Simulation summary

Q: What does optB88-vdW//rev-vdW-DF2 give for the reaction dmap* + HI* → Hdmap* + I* on Cu(111) (Hdmap: 1-dimethylamino-2-propanol, dmap: 1-dimethylamino-2-propoxide) (remark: not checked against measurements)?
A: The energy change of the surface reaction, each species adsorbed on its own is -1.27 eV.